Calculated properties

formula  symmetry  case  theory  remark  total energy relative to the ferromagnetically initialized calculation [meV per Mn atom]
Hf6MnAsP  P-6  spins alternating (10-10) planes  optPBE-vdW  doubtful: it includes the strain energy of another functional's geometry  11.49
MnPd11  Immm  spins alternating (110) planes  DFT-r2SCAN  doubtful: it includes the strain energy of another functional's geometry  73.67
KLiMnO2  C2/m  no spin  DFT-PBEsol  -  1114
Pt2PdMn3  P3m1  magnetic moments reversed on every other (11-20) plane  vdW-DF-C09  doubtful: it includes the strain energy of another functional's geometry  -274.6
Li2GaMnSe4  P2/m  no spin  DFT-r2SCAN  doubtful: it includes the strain energy of another functional's geometry  2204
Ni2In-type Mn2Sn  -  magnetic moments reversed on every other (11-20) plane  r2SCAN-L  doubtful: it includes the strain energy of another functional's geometry  73.37
Mn3GeSn2  P6/mmm  without spin polarization  optB88-vdW  doubtful: it includes the strain energy of another functional's geometry  300.8
Zr2MnS4  Fd-3m  without spin polarization  DFT (LDA)  doubtful: it includes the strain energy of another functional's geometry  783.9
Sr3MnN3  P63/m  no spin  mBEEF  doubtful: it includes the strain energy of another functional's geometry  425.7
BaMnCO3F2  P63/m  without spin polarization  DFT-HSE06  doubtful: it includes the strain energy of another functional's geometry  4982
MnAg3Se4  I-42m  without spin polarization  DFT-r2SCAN  doubtful: it includes the strain energy of another functional's geometry  992.7
Zr3TaMn8  R3m  without spin polarization  DFT-r2SCAN  doubtful: it includes the strain energy of another functional's geometry  172.8
PbMn2F6  P-31m  magnetic moments reversed on every other (11-20) plane  optB88-vdW+U+SOC  doubtful: it includes the strain energy of another functional's geometry  -0.59
Mn2Pd12BiSb  I4/mmm  without spin polarization  revTPSS  doubtful: it includes the strain energy of another functional's geometry  2161
ScMn6Al2Ge4  P-6m2  without spin polarization  DFT (LDA)  doubtful: it includes the strain energy of another functional's geometry  8.57
manganese monogermanide  P6/mmm  without spin polarization  AM05  doubtful: it includes the strain energy of another functional's geometry  125.7
MnNb2S4Se2  P3m1  without spin polarization  DFT (LDA)  doubtful: it includes the strain energy of another functional's geometry  -135.9
Mn2HfTeO8  Cmmm  without spin polarization  optB86b-vdW+U  doubtful: it includes the strain energy of another functional's geometry  2706
Cd4MnPd5  P4/mmm  without spin polarization  DFT-r2SCAN  doubtful: it includes the strain energy of another functional's geometry  2658
Y2ZnMnO6  C2/m  without spin polarization  LDA+U  doubtful: it includes the strain energy of another functional's geometry  2849
Mn2AlGaGe2  Imma  magnetic moments reversed on every other (110) plane  DFT-r2SCAN  doubtful: it includes the strain energy of another functional's geometry  63.20
melilite-type Sr2MnGe2OS6  -  magnetic moments reversed on every other (100) plane  AM05  doubtful: it includes the strain energy of another functional's geometry  -28.21
Ba2MnB2O6  C2/m  magnetic moments reversed on every other (110) plane  DFT-HSE06  doubtful: it includes the strain energy of another functional's geometry  -3.89
HfZr2Mn3  P-3m1  without spin polarization  DFT-r2SCAN  -  314.1
LaMnAl6  P4/mmm  magnetic moments reversed on every other (110) plane  MS-B86bl  doubtful: it includes the strain energy of another functional's geometry  129.0
BaMn2PSb  I4mm  magnetic moments reversed on every other (001) plane  DFT-r2SCAN  doubtful: it includes the strain energy of another functional's geometry  14.91
manganese(III) fluoride  Pm-3m  without spin polarization  WC  doubtful: it includes the strain energy of another functional's geometry  1712
CaMn2P2  I4/mmm  spins alternating (100) planes  SOGGA11  doubtful: it includes the strain energy of another functional's geometry  53.29
BaMn2Ge2  I4/mmm  without spin polarization  rVV10  doubtful: it includes the strain energy of another functional's geometry  462.8
MnSnS3  P21/m  magnetic moments reversed on every other (010) plane  r2SCAN+rVV10  doubtful: it includes the strain energy of another functional's geometry  -34.20
MnHg3Se4  P-43m  magnetic moments reversed on every other (111) plane  WC  doubtful: it includes the strain energy of another functional's geometry  -11.18
K3MnCl5  I4/mcm  without spin polarization  DFT-r2SCAN  -  4232